Simulation summary

Q: What does scalar-relativistic CCSD(T) give for a single gas-phase pair of neutral Sb and Re atoms (lowest state found, head-on (180° c.m. scattering), c.m. energies) (remark: not checked against measurements; lacks spin-orbit coupling, which matters here)?
A: The distance of closest approach (at 1 eV) is 2.018 Å, the distance of closest approach (at 3 eV) is 1.927 Å, the distance of closest approach (at 10 eV) is 1.760 Å, the distance of closest approach (at 30 eV) is 1.545 Å and the distance of closest approach (at 100 eV) is 1.255 Å.

Task: estimate the r²SCAN with semicore states result for an In atom (bonded to 6 O at 2.08 to 2.54 Å) in amorphous InGaZnO4 of low density (5.24 g/cm³) (defect-free, quenched sample 5) (remark: such values missed their lab check, which had only other elements; a learned potential made the glass).
Answer: quadrupole coupling C_Q of ¹¹⁵In 177 MHz

Task: estimate the rev-vdW-DF2 result for the reaction SiClI* → SiCl* + I* on Ru/Si-terminated CsCl-type RuSi(110) (remark: not checked against measurements).
Answer: reaction energy (each species adsorbed separately) -0.40 eV

Task: estimate the r²SCAN+rVV10 with PBEsol's Born charges and ε∞ result for (Er, H) co-doped rutile TiO2 (1 Ti-site Er and 1 interstitial H in 8 f.u.) (most stable of the configurations considered, sp. gr. P1, a ≤ b (ideal rutile axes), single domain at 0 K, cell fixed at its stress-free shape and volume) (remark: this method missed its lab check; the cell is polar, so this may be a frozen ferroelectric's response; undoped rutile TiO2 comes out much too soft).
Answer: permittivity between fields of ±1 MV/cm (along c) 74.8, polarization induced by 1 MV/cm (along c, in the stiffer sense) 6.39 μC/cm², energy density stored at 1 MV/cm (along c, in the stiffer sense) 3.15 J/cm³, polarization induced by 1 MV/cm (along c, in the softer sense) 6.67 μC/cm² and energy density stored at 1 MV/cm (along c, in the softer sense) 3.36 J/cm³

Task: estimate the PBEsol result for the Fe_Ni defect in MnP-type NiSi (remark: not checked against measurements).
Answer: relaxation volume -0.3 Å³, slope of the formation energy with tensile biaxial strain in the (001) plane 55 meV/% and slope of the formation energy with tensile strain under uniaxial stress along [100] -2 meV/%

Q: What does optB88-vdW//rev-vdW-DF2 give for CH2C(O)CHCO* on Rh(111) (remark: the same calculation in rev-vdW-DF2 missed its lab check)?
A: The formation energy (against CH4(g), H2O(g) and H2(g)) is 4.22 eV.

Task: estimate the scalar-relativistic ωB97M-V result for a single gas-phase pair of neutral Zr and Ag atoms (state: lowest found, energy reference: free atoms) (remark: not checked against measurements).
Answer: interaction energy (0.7 Å apart) 930.1 eV, interaction energy (0.8 Å apart) 551.6 eV, interaction energy (0.9 Å apart) 329.5 eV, interaction energy (1 Å apart) 202.3 eV, interaction energy (1.1 Å apart) 127.4 eV and interaction energy (1.2 Å apart) 81.81 eV

Task: estimate the r²SCAN-D4 on a saddle from the learned potential OrbMol-v2 result for the gas-phase oxidative addition Ir(EtCp) + CH4 → IrH(EtCp)(CH3) (remark: not checked against measurements; DFT didn't confirm this saddle; strong spin-orbit coupling is left out).
Answer: transition-state electronic energy relative to the separated reactants (triplet path, step 1 of 2) 7.7 kJ/mol

Task: estimate the transition-state theory on r²SCAN+rVV10 result for pyrrole adsorbed on Mo(110) (clean surface) (1.12 nm² periodic slab, gas held at 10 Pa).
Answer: log10 of the equilibrium fractional coverage by the intact molecule, ignoring reactions (250 °C) 0.0

Q: What does ωB97M-V//r²SCAN+rVV10 give for the ligand transfer F* + Si(CH3)4 → CH3* + SiF(CH3)3, which hands CH3 to a top Al atom (originally bonded to 3 O and 3 F) on fluorinated α-Al2O3(0001), with 15.3 F per nm² (1.37 nm² cell) (remark: not checked against measurements; a surface atom is also pulled from its site)?
A: The reaction energy (from the separated reactants to the adsorbed products, before desorption) is 1.68 eV.

Q: What does HSE06 give for the Si_i defect in zinc-blende CdS [F-43m] (each chemical potential set to the energy per atom of the pure element) (remark: a lower state may be missing; not checked against measurements)?
A: The formation energy with Fermi level at valence band top (charge 0) is 3.80 eV.

Task: estimate the HISS result for a Si dangling bond (backed by three O) with added OH near the interface of SiO2 on Si(110) (4.3 Å into the amorphous SiO2 from interface 2) (remark: one site in one model; the site was built around H, so may be tight; a lower structure may be missing; not checked against measurements).
Answer: passivation reaction energy (negative if exothermic) exchanging atoms with O2 molecules and H2 molecules (Fermi level at mid-gap of Si) -5.47 eV and passivation reaction energy (negative if exothermic) from H2O, releasing 1/2 H2 (Fermi level at mid-gap of Si) -2.72 eV

Task: estimate the r²SCAN-D4//ωB97X-D3(BJ) result for the gas-phase dissociative ionization e⁻ + CHF2CHF2 → CHF2CHF⁺ + F + 2 e⁻ (parent molecule: 1,1,2,2-tetrafluoroethane).
Answer: thermochemical threshold energy at 0 K 14.32 eV

Task: estimate the optB88-vdW//rev-vdW-DF2 result for CH3F on the Si-terminated IrSi(011) surface (axes b < a < c) (remark: the same calculation in rev-vdW-DF2 missed its lab check).
Answer: adsorption energy (negative if bound) -0.35 eV and formation energy (against CH4(g), HF(g) and H2(g)) 0.72 eV

Task: estimate the optB88-vdW//rev-vdW-DF2 result for Ir(C2H5)(CO)3* dissociation to Ir(C2H4)(CO)3* + H* on the IrAl(110) surface exposing both Al and Ir (remark: the same calculation in rev-vdW-DF2 missed its lab check).
Answer: activation barrier from the adsorbed reactant 0.97 eV

Q: What does r²SCAN+rVV10//rev-vdW-DF2 give for SiH3Cl adspecies on the Si termination of Mo5Si3(110) (remark: the same calculation in rev-vdW-DF2 missed its lab check on binding energies)?
A: The harmonic free energy of adsorption at 10 Pa (200 °C) is -0.24 eV, the harmonic free energy of adsorption at 10 Pa (300 °C) is 0.01 eV and the harmonic free energy of adsorption at 10 Pa (400 °C) is 0.25 eV.

Q: What does r²SCAN-D4//PBE0-D3(BJ) give for the gas-phase reaction Te(NEt2)2 → TeH(NEt2) + EtN=CHMe (remark: not checked against measurements)?
A: The reaction enthalpy at 298 K is 46.9 kJ/mol.

Q: What does harmonic transition-state theory on r²SCAN+rVV10//rev-vdW-DF2 give for scission of surface-bound CH3C(C)CHC(CH3)CO into surface-bound CH3C(C)CHCCH3 and CO on Ru(0001) (remark: the same calculation in rev-vdW-DF2 missed its lab check on barriers)?
A: The log10 of the forward rate constant in s⁻¹ (200 °C) is 1.9, the log10 of the forward rate constant in s⁻¹ (300 °C) is 3.9, the log10 of the forward rate constant in s⁻¹ (400 °C) is 5.4 and the log10 of the backward rate constant in s⁻¹ (300 °C, per site at unit coverages) is -0.1.

Q: What does optB88-vdW//rev-vdW-DF2 give for the reaction Ru(Me-amd)2(CO)2(g) → Ru(s) + 9/2 C(s) + CO2(g) + 2 N2(g) + 9/2 CH4(g) (Me-amd: N,N'-dimethylacetamidinate) (remark: this method missed its lab check, putting depositions too far uphill)?
A: The electronic reaction energy is -3.38 eV, the reaction free energy with each gas at 1 bar (200 °C) is -7.69 eV, the reaction free energy with each gas at 1 bar (300 °C) is -8.48 eV and the reaction free energy with each gas at 1 bar (400 °C) is -9.26 eV.

Q: What does r²SCAN with semicore states give for an In atom (bonded to 6 O at 2.01 to 2.39 Å) in a-InGaZnO (In:Ga:Zn = 1:4:1) (pristine, quenched model 1) (remark: such values missed their lab check, which had only other elements; a learned potential made the glass)?
A: The quadrupole coupling C_Q of ¹¹⁵In is -335 MHz.

Q: What does HSE06-D3(BJ)//r²SCAN+rVV10 give for the reaction Ru(EtCp)2 → Ru(EtCp)* + EtCp* (Ru(EtCp)2 = bis(ethylcyclopentadienyl)ruthenium) on a-Ta2O5 slab with 4.7 surface OH per nm² (1.27 nm² supercell) (remark: not checked against measurements; one patch of a glass that a learned potential made; the slab has a lower form)?
A: The reaction energy (from the separated reactants to the adsorbed products) is 1.12 eV.

Q: What does ωB97M-V//ωB97X-D3(BJ) give for the gas-phase ligand-exchange reaction NbI5 + Si2H6 → NbHI4 + SiH3SiH2I?
A: The Eckart tunneling factor at the highest transition state (100 °C) is 1, the Eckart tunneling factor at the highest transition state (200 °C) is 1, the Eckart tunneling factor at the highest transition state (300 °C) is 1 and the Eckart tunneling factor at the highest transition state (400 °C) is 1.

Q: What does HSE06 give for the Pt_i defect in beta-Si3N4 [P63/m] (lowest-energy configuration for each charge state) (remark: not checked against measurements)?
A: The relaxation volume (charge 0) is 3.4 Å³, the slope of the formation energy with tensile biaxial strain in the (001) plane (charge 0) is -55 meV/% and the slope of the formation energy with tensile strain under uniaxial stress along [100] (charge 0) is -16 meV/%.

Q: What does BEEF-vdW on rev-vdW-DF2 geometries give for an ordered monolayer of the phosphonic acid C8H19O3P (R-PO(OH)2 → RPO3H* + ½ H2, R = octyl) on adsorbate-free Ir(111) surface (molecules packed at 4.49 per nm², 2 to a cell) (remark: not checked against measurements; a thicker slab probably binds a little more strongly)?
A: The reaction energy per molecule (from the uncoated surface and the gas, negative if favourable) is -1.27 eV.

Q: What does ωB97M-V/SMD//B3LYP-D4 with no outer waters give for the aqueous-phase ligand exchange [Ni(H2O)6]²⁺ + H3SiO4⁻ → [Ni(H3SiO4)(H2O)5]⁺ + H2O (ligand, in any protonation state: silicate) (remark: this method missed its lab check; the method's mean absolute error on like measurements is 8.1 log units)?
A: The log10 of the binding constant at 25 °C is 10.2 and the standard Gibbs energy of reaction at 25 °C is -58.1 kJ/mol.

Q: What does ωB97M-V/SMD//B3LYP-D4 with no outer waters give for [Hf(C2H5O7P2)(OH)(H2O)3]⁰(aq) (pentagonal bipyramidal, singlet, ligand bound by 3 phosphoryl O, protonated at alcohol O and phosphoryl O; ligand, in any protonation state: 1-hydroxyethane-1,1-diphosphonate)?
A: The intrinsic atomic orbital charge on Hf is 1.70 e, the intrinsic atomic orbital charge on the 1-hydroxyethane-1,1-diphosphonate ligand is -1.94 e, the intrinsic atomic orbital charge on the hydroxide ligand is -0.36 e, the mean intrinsic atomic orbital charge per water ligand is 0.20 e and the intrinsic atomic orbital charge on the most positive H is 0.448 e.

Q: What does harmonic transition-state theory on optB88-vdW//rev-vdW-DF2 give for the reaction C2H5* → CH3CH* + H* on Ni(111) (remark: the same calculation in rev-vdW-DF2 missed its lab check on barriers)?
A: The log10 of the forward rate constant in s⁻¹ (200 °C) is 9.2, the log10 of the forward rate constant in s⁻¹ (300 °C) is 9.9, the log10 of the forward rate constant in s⁻¹ (400 °C) is 10.4 and the log10 of the backward rate constant in s⁻¹ (300 °C, per site at unit coverages) is 7.2.

Task: estimate the LDA result for a (001)-oriented anatase TiO2/GeO2 superlattice (alternating layers 1 and 1 cation planes thick, no external stress, I-4m2 structure, ideal anatase setting with a ≤ b) (remark: the same calculation in r2SCAN+rVV10 missed its lab check).
Answer: soft-mode frequency along a 315 cm-1, soft-mode frequency along b 315 cm-1, soft-mode frequency along c 397 cm-1, soft-mode share of the ionic permittivity along a 0.25, soft-mode share of the ionic permittivity along b 0.25 and soft-mode share of the ionic permittivity along c 0.11

Task: estimate the ωB97M-V/SMD//B3LYP-D4 result for the aqueous cleavage of the Si-N bond of Si(NH2)3-NH2 (a cluster model of silicon nitride) by F⁻ (3 further explicit waters, etchant at 1 mol/L, associative path) (remark: this method missed its lab check; the change with temperature is unreliable; ωB97M-V's Si-N barriers are far below those from measured etch rates).
Answer: Gibbs energy barrier at 80 °C (largest rise from the reactants or any minimum reached first) 86.1 kJ/mol and log10 of the Eyring rate per bond in s⁻¹ (80 °C, 1 mol/L of etchant) 0.1

Task: estimate the r²SCAN-D4/SMD//B3LYP-D4 result for Si–O bond cleavage by H3PO4 in the low-k organosilicate cluster model Si(OSiH3)2(CH3)-OSiH3 in aqueous solution (microsolvated by 3 extra waters, 1 mol/L etchant, direct reaction without forming an adduct, not the most favorable path found) (remark: this method missed its lab check).
Answer: Gibbs energy barrier at 25 °C (largest rise from the reactants or any minimum reached first) 90.5 kJ/mol

Q: What does r²SCAN give for an excess fluorine atom in a-Ta2N (in one cell, at the highest saddle of the easiest endless path, with nearby atoms Ta 2.08, Ta 2.10, Ta 2.12, N 2.38, Ta 2.54 Å away) (remark: a learned potential made the glass)?
A: The Bader charge of F is -0.82 e, the rough partial volume of F is 12.2 Å³ and the largest displacement of a host atom (one of Ta) is 0.57 Å.

Q: What does r²SCAN+rVV10 give for the reaction Si-C + CH3OH → Si-OCH3 + H-C of one molecule with one Si-C bond in a-SiCN:H with 39 at.% H (modeled as Si36N22C28H54) (reactant complex at a single typical site: bond length 1.87 Å, Si under attack with 1 N and 3 C neighbors, departing C with 2 H and 2 Si neighbors at 105°, 113° and 117° to the bond) (remark: the glass is a bond-switching model)?
A: The Bader charge of the attacked Si is 2.86 e, the Bader charge of the leaving C is -1.43 e, the Bader charge of the molecule's O is -1.17 e and the Bader charge of the transferred H is 0.61 e.